Calculated properties

crystal	symmetry	case	measured	functional	remark	result
PtMn	P4/mmm	+1.5% biaxial strain in the (110) plane	unstrained PtMn (tetragonal, P4/mmm): ordered moment = 4.3 μB (for Mn, 290 K)	DFT-PBEsol	-	density of electronic states g(E) within roughly 0.4 eV on either side of the Fermi level 0.626 states/eV per atom; highest Γ-point phonon frequency of the simulation cell 225.5 cm^-1; highest spin moment of any atom 3.534 Bohr magnetons; E(ε) − E(0) 5.607 meV/atom; ⟨σ_∥⟩ (tension positive) 4.248 GPa
AlRh2Ni	P4/mmm	-	-	HISS	doubtful: a missing or small moment may come from starting with too little spin, or none	density of electronic states g(E) within roughly 0.4 eV on either side of the Fermi level 0.484 states/eV per atom; highest Γ-point phonon frequency of the simulation cell 358.6 cm^-1
Ru2SrSiP	I4mm	-	-	DFT-r2SCAN	-	density of electronic states g(E) within roughly 0.4 eV on either side of the Fermi level 0.420 states/eV per atom
In4Bi3N (indium bismuth nitride)	P-43m	-	-	DFT-r2SCAN	-	density of electronic states g(E) within roughly 0.4 eV on either side of the Fermi level 0.453 states/eV per atom
Ba-Pt-Au compound BaPt4Au	P-6m2	-	-	r2SCAN+D3(BJ)-ATM	-	density of electronic states g(E) within roughly 0.4 eV on either side of the Fermi level 0.628 states/eV per atom; ΔH_mix relative to BaPt5 (P6/mmm) and BaAu5 (P6/mmm) -7.920 meV/atom
HfW2TiO8 (hafnium tungsten titanium oxide)	Cmmm	-	-	DFT (LDA)	-	density of electronic states g(E) within roughly 0.4 eV on either side of the Fermi level 0.401 states/eV per atom
ZrNb2TaS8 (zirconium niobium tantalum sulfide)	P3m1	-	-	rVV10	doubtful: two programs disagree under rVV10	density of electronic states g(E) within roughly 0.4 eV on either side of the Fermi level 0.585 states/eV per atom
Hf-Nb-Pd compound Hf3NbPd8	C2/m	lattice fixed to that of NbV3Pd8	-	BEEF-vdW	-	density of electronic states g(E) within roughly 0.4 eV on either side of the Fermi level 0.575 states/eV per atom
CuGe2As3	Cc	lattice fixed to that of CuSn2As3	-	DFT (LDA)	-	density of electronic states g(E) within roughly 0.4 eV on either side of the Fermi level 0.193 states/eV per atom
Mg-Cu-Pt-Zn compound MgCuPtZn3	Amm2	-	-	WC	-	density of electronic states g(E) within roughly 0.4 eV on either side of the Fermi level 0.353 states/eV per atom
Al3Zn3Cu3Ni2Co	Cmm2	-	-	DFT-r2SCAN	-	density of electronic states g(E) within roughly 0.4 eV on either side of the Fermi level 0.423 states/eV per atom; highest Γ-point phonon frequency of the simulation cell 352.8 cm^-1; ΔH_mix relative to NiCuZnAl (P4mm) and CoCuZnAl (P4mm) 14.87 meV/atom
Nb-V-Al compound NbVAl	Imma	-	-	DFT-r2SCAN	-	density of electronic states g(E) within roughly 0.4 eV on either side of the Fermi level 0.828 states/eV per atom; highest Γ-point phonon frequency of the simulation cell 512.1 cm^-1
La3PSeS	C2	-	-	vdW-DF-C09	-	density of electronic states g(E) within roughly 0.4 eV on either side of the Fermi level 0.467 states/eV per atom
Al3GaN2As2	Cmm2	-	-	DFT-r2SCAN	-	density of electronic states g(E) within roughly 0.4 eV on either side of the Fermi level 0.139 states/eV per atom
WPt5	P4/mmm	-	-	DFT-r2SCAN	-	density of electronic states g(E) within roughly 0.4 eV on either side of the Fermi level 1.074 states/eV per atom; highest Γ-point phonon frequency of the simulation cell 187.9 cm^-1
Mg-Sr compound Mg2Sr	I4_1/amd	-	-	r2SCAN+SOC	-	density of electronic states g(E) within roughly 0.4 eV on either side of the Fermi level 0.714 states/eV per atom
Co-Ni-Cu-Sn compound CoNi3Cu2Sn2	Fmmm	-	-	rVV10	-	density of electronic states g(E) within roughly 0.4 eV on either side of the Fermi level 0.517 states/eV per atom
TaNb5C3 (tantalum niobium carbide)	Cm	-	-	mBEEF	-	density of electronic states g(E) within roughly 0.4 eV on either side of the Fermi level 0.435 states/eV per atom; ΔH_mix relative to Nb2C (P-31m) and Ta2C (P-31m) -1.430 meV/atom
WSbO4	Pnc2	-	-	DFT-HSE06	-	density of electronic states g(E) within roughly 0.4 eV on either side of the Fermi level 0.236 states/eV per atom
corundum-type V2O3	R-3c	-	ordered moment = 1.2 μB (for V)	vdW-DF-cx	-	density of electronic states g(E) within roughly 0.4 eV on either side of the Fermi level 0.794 states/eV per atom; spin polarisation near the Fermi level 48.71 %; highest spin moment of any atom 1.140 Bohr magnetons
NbSn3S8 (niobium tin sulfide)	P-3m1	-	-	r2SCAN+SOC	-	density of electronic states g(E) within roughly 0.4 eV on either side of the Fermi level 0.288 states/eV per atom
VW2MoSi8 (vanadium tungsten molybdenum silicide)	Pmmm	-	-	DFT-HSE06	-	density of electronic states g(E) within roughly 0.4 eV on either side of the Fermi level 0.211 states/eV per atom
Pt-Al compound PtAl5	I4/mcm	-	-	DFT-r2SCAN	-	density of electronic states g(E) within roughly 0.4 eV on either side of the Fermi level 0.226 states/eV per atom
Ba-Mg compound BaMg	Pmma	-	-	DFT (LDA)	-	density of electronic states g(E) within roughly 0.4 eV on either side of the Fermi level 0.994 states/eV per atom
La6SbPSe4	C2/m	on the lattice of La6AsPSe4	-	WC	-	density of electronic states g(E) within roughly 0.4 eV on either side of the Fermi level 0.489 states/eV per atom
Y-Sc-Au-Ga compound YScAu2Ga2	C2/m	-	-	DFT (LDA)	-	density of electronic states g(E) within roughly 0.4 eV on either side of the Fermi level 0.528 states/eV per atom
fcc lead	-	-	shear modulus = 5.4 GPa, Young's modulus = 16 GPa (thin rod), C11 = 49.5 GPa (single crystal), C12 = 41 GPa (single crystal, 298 K), C44 = 14.4 GPa (single crystal, 293 K, ultrasonic)	DFT-PBEsol	-	density of electronic states g(E) within roughly 0.4 eV on either side of the Fermi level 0.484 states/eV per atom; G_Hill 12.13 GPa; E_VRH 33.48 GPa; C11 54.68 GPa; C12 42.78 GPa; C44 19.45 GPa
Zr-Ti-Cu-Ga compound ZrTi2CuGa2	I4/mmm	-	-	DFT-PBEsol	-	density of electronic states g(E) within roughly 0.4 eV on either side of the Fermi level 0.784 states/eV per atom; G_Hill 58.75 GPa; E_VRH 152.8 GPa; C11 186.7 GPa; C12 85.03 GPa; C13 106.2 GPa
Gd2YAg2Al	I4mm	-	-	r2SCAN+SOC	-	density of electronic states g(E) within roughly 0.4 eV on either side of the Fermi level 0.663 states/eV per atom; highest spin moment of any atom 6.926 Bohr magnetons; largest absolute orbital contribution to an atom's magnetic moment 0.013 Bohr magnetons
arsenic (As)	C2/m	-	-	r2SCAN+D4	-	density of electronic states g(E) within roughly 0.4 eV on either side of the Fermi level 0.105 states/eV per atom
Sn4SeS5	Pm	-	-	rVV10	-	density of electronic states g(E) within roughly 0.4 eV on either side of the Fermi level 0.431 states/eV per atom; highest Γ-point phonon frequency of the simulation cell 258.4 cm^-1; ΔH_mix relative to Sn2Se3 (R-3m) and Sn2S3 (R-3m) -1.218 meV/atom
CdSc4Zr	P4/mmm	-	-	DFT (LDA)	-	density of electronic states g(E) within roughly 0.4 eV on either side of the Fermi level 1.464 states/eV per atom